the reaction SiBr3I* → SiBr2I* + Br* on Si-terminated C49-TiSi2(021) (axes a < c < b) was studied in harmonic transition-state theory on RPBE//rev-vdW-DF2 (remark: the surface itself rearranges; a bond is so stretched that an adsorbate may be little more than its pieces), where its log10 of the reverse rate constant in s⁻¹ at 300 °C, per site at unit coverages equals 4.8. gaseous MoO(CH3)F3 was studied in ωB97X-D3(BJ), where its μ_tot equals 1.86 D. Within rev-vdW-DF2, the reaction of adsorbed SiH₄ with adsorbed Br to form adsorbed SiH₃ and adsorbed HBr on the Si-terminated (112) surface of WSi₂ in the tetragonal structure (remark: not checked against measurements) is found to have a ΔrE for separately adsorbed species of 0.70 eV. Ca/Ge co-substituted wurtzite AlN with cation-site fractions of 12.5% Ca and 12.5% Ge (cell relaxed to zero stress, single Al₃₆Ca₆Ge₆N₄₈ SQS, all units switched together via the layered hexagonal phase) was studied in r2SCAN (remark: the same calculation in r2SCAN+rVV10 missed its lab check; real films switch at far lower fields), where its Ec (intrinsic, max. path slope, forward) equals 35.7 MV/cm and its Ec,int from the path's maximum slope, backward direction equals 34.0 MV/cm. the gas-phase dissociative electron attachment e⁻ + BMe2(SMe) → BMe2 + SMe⁻ was studied in r2SCAN-D4//ωB97X-D3(BJ) (remark: not checked against measurements), where its thermochemical threshold Eth(0 K) equals 2.65 eV. Within DD-r2SCAN, an Y-for-In substitution in bixbyite indium(III) oxide (Ia3̄, cubic) (minimum-energy configuration at every charge state) (remark: the supercell may bias an open shell's anisotropy; not checked against measurements) is found to have a lowest (most negative or least positive) strain derivative of the formation energy among defect orientations, (001) biaxial tension, charge state +1, Fermi level at the valence band maximum of -112 meV/%, a biaxial strain coefficient of the defect formation energy ((001) plane, tensile positive), highest value over all orientations, charge state +1, Fermi energy at the valence-band edge of -27 meV/%, a strain derivative of the defect formation energy for uniaxial stress along [110] (tensile strain positive), charge state +1, EF at the VBM, minimum over defect orientations of -40 meV/% and a max. dE_f/dε over orientations (uniaxial stress ∥ [110], tensile ε > 0, q = +1, EF = E_VBM) of 21 meV/%. gaseous Co(nbd)(C5H5) (from the crystal with space group C2/c, 8 formula units per primitive cell, an ordered model of a disordered crystal) was studied in rev-vdW-DF2, where its total dipole moment μ_tot equals 0.27 D and its average cobalt–carbon bond length equals 2.036 Å. The reaction HfCl4 → HfCl3* + Cl* (dissociative adsorption) on unpassivated GaAs(110) surface (periodic surface cell, 1.35 nm²) was studied in transition-state theory on HSE06-D3(BJ)//r2SCAN+rVV10 (remark: r2SCAN+rVV10 missed its lab check on barriers), where its lg(k/s⁻¹), adsorbed state → TS, at 100 °C equals 6.5, its lg(k/s⁻¹), adsorbed state → TS, at 200 °C equals 7.8, its lg(k/s⁻¹), adsorbed state → TS, at 300 °C equals 8.7 and its lg(k/s⁻¹), adsorbed state → TS, at 400 °C equals 9.3. Within r2SCAN+rVV10, F-covered Cu(111) at a coverage of 1.5 F atoms/nm², starting from the clean surface (0.66 nm^2 surface supercell) (remark: this method missed its lab check on level shifts) is found to have an E_vac − EF of 5.15 eV and a change in surface work function compared with the surface before modification of 0.20 eV. Within r2SCAN, interstitial C next to interstitial H in diamond cubic Si (Fd-3m) (net spin 0 μB at charge +1 and 1 μB at charge 0) is found to have a generalised configuration coordinate offset ΔQ between the +1 and 0 charge states of 1.91 amu^½ Å and a maximum atomic displacement between charge states +1 and 0 of 0.33 Å. the gas-phase reaction Zn(CF3)2 → Zn(CF3) + CF3 was studied in CCSD(T)//PBE0-D3(BJ) (remark: the same calculation in ωB97M-V missed its lab check), where its bond strength as the dissociation enthalpy at T = 298 K equals 307.1 kJ mol⁻¹. A Sb-for-Zr substitution in ferroelectric orthorhombic zirconium dioxide was studied in DD-RSH-CAM (remark: this method missed its lab check), where its E(+1/−1) - E_VBM equals 3.94 eV and its E_CBM - E(+1/−1) equals 2.53 eV.